Calculated properties

r²SCAN run on a-GaZnO (Ga:Zn = 5:1), nearest metal to an H on metal at an O vacancy holding one H (charge +1) (remark: such values missed their lab check; a learned potential made the glass; some sites include a lasting rearrangement of the glass) finished: mean absolute ⁷¹Ga quadrupolar coupling constant C_Q over 24 sites where that atom is Ga = 21.0 MHz, minimum magnitude of C_Q(⁷¹Ga) over 24 such Ga sites = 8.5 MHz, ⁷¹Ga nuclear quadrupole coupling constant C_Q (largest absolute value, 24 sites with Ga in that position) = 31.6 MHz, 1σ site-to-site scatter of the unsigned ⁷¹Ga quadrupole coupling C_Q (e²qQ/h) for 24 sites where the atom in question is Ga = 6.1 MHz
r²SCAN run on single oxygen vacancy near the interface between (100)-oriented orthorhombic Hf0.5Zr0.5O2 and the amorphous Al2O3 beneath it, 2.1 Å into the orthorhombic Hf0.5Zr0.5O2 from interface 1, total charge +1, reaction: H in the O vacancy → the vacancy + H on a nearby anion (remark: one path at one site in one model; the end is hardly a minimum; only H's modes are counted; not checked against measurements) finished: forward-barrier shift from zero-point motion with hydrogen = 0.054 eV, forward-barrier shift from zero-point motion with deuterium = 0.038 eV, zero-point correction to the reverse barrier with hydrogen = -0.005 eV, ΔE_ZPE,rev (D) = -0.004 eV, ZPE correction to the reaction energy (H) = 0.059 eV, ΔZPE of reaction for D = 0.042 eV
BEEF-vdW on rev-vdW-DF2 geometries run on (111) face of bare silver, ordered monolayer of the alkyne C14H26 (R-C≡CH → RCC* + ½ H2, R = dodecyl), molecular coverage 3.97 nm⁻², 2 per periodic cell (remark: this kind of calculation missed its lab check; such changes were mostly too negative) finished: work function shift ΔΦ on coating = -1.19 eV
PBEsol run on clean (100) surface of copper, band of the antisymmetric Si-C stretch of CH3 bonded to Si (mixed with the rock of CH3 bonded to Si; 2 modes per cell) at the reacting site after the step SiMe3(NMe2) → SiMe3* + NMe2*, 1.0 nm² surface cell (remark: the product may have lower forms) finished: mean bond length ⟨r⟩ of the stretching bonds = 1.902 Å
r²SCAN run on vacancy-compensated 12.5 cation% Al-doped ZrO2 in the polar Pca21 structure (3.12% of O sites vacant, dopants grouped on neighbouring cation sites), Zr28Al4O62 supercell, cell shape and volume relaxed to zero stress (remark: not checked against measurements) finished: mean optical dielectric constant = 4.79
TASK on r2SCAN geometries run on ZnTe (F-43m) with Cu on 3.12% of the Zn sites (5.6×10²⁰ cm⁻³), periodic array of neutral dopants, at the undoped r2SCAN+rVV10 lattice, no spin-orbit coupling (remark: the same calculation in HSE06 missed its lab check; the mass is rough, as the band is strongly mixed) finished: hole optical effective mass = 0.585 m0, unscreened plasma energy ħω_p = 1.14 eV
HSE06 run on monoclinic zirconia, Ge–Ge complex (Ge_Zr–Ge_Zr), charge +1, spin 1/2, about Ci symmetry, nucleus: O with 3 Zr at 2.09 to 2.19 Å, 2.5 Å from the atom with the most spin, mean of 2 alike finished: spin-up minus spin-down p occupation in the atom's PAW sphere = 0.013 electrons
rev-vdW-DF2 run on N adatom defect on a suspended 1T-ZrSe2 monolayer finished: most stable charge state for E_F at midgap = 0.00 e
ωB97M-V/SMD//B3LYP-D4 run on aqueous acid attack by H3O⁺ on cluster-modeled GaP (Ga(OH)2(H2O)-PH2) with hydrolytic Ga-P bond rupture, hydrolysis, 1 extra explicit water, 1 M etchant (remark: this method missed its lab check; includes the metal's uptake of water; the metal may hold too few waters; with so few waters the separated reactants lie too high, so the etchant seems too reactive) finished: ΔG of the product complex vs. separated reactants (25 °C) = -19.9 kJ/mol
r²SCAN run on a-GaZnO (Ga:Zn = 1:2), O atom (bonded to 4 Zn; 3.93 Å from the defect) at an O vacancy (charge 0; the missing O was bonded to 4 Zn; nearest metals Zn at 1.7 Å, Zn at 1.8 Å, Zn at 2.0 Å, Zn at 3.1 Å and Zn at 3.3 Å) (remark: not checked against measurements; a learned potential made the glass; with the core hole its sign may differ) finished: initial-state O 1s binding energy relative to the average for oxygen in the defect-free film = -0.18 eV, ΔE_B(O 1s, initial state) with respect to the same site in the defect-free cell = 0.18 eV
HISS run on interstitial H near the interface of amorphous Y2O3 on amorphous SiO2, 5.6 Å into the amorphous Y2O3 from interface 2, bonded to 1 O + 1 Y at charge +1, bonded to 4 Y at charge -2 (remark: one site in one model; one charge is only metastable; the glass itself may hold the carrier; its depth differs with its charge; the same calculation in HSE06 missed its lab check) finished: Fermi level above the amorphous Y2O3 VBM at which charge states -1 and -2 have equal formation energy = 6.07 eV
r2SCAN-D4/SMD//B3LYP-D4 run on Si–Ge bond cleavage in Si(GeH3)2(OH)-GeH3 (SiGe cluster model) by OH⁻ and N(CH3)4⁺ in aqueous solution, associative route in 1 M pre-associated etchant with 3 extra explicit solvent waters (remark: this method missed its lab check; ωB97M-V's barriers for Ge and SiGe are far above those from measured etch rates) finished: Δ‡G at 25 °C (greatest increase from the reactants or any preceding local minimum) = 56.5 kJ/mol, log10 of the reaction rate per bond in 1/s from the Eyring equation at 25 °C with the preassociated etchant complex at 1 M = 2.9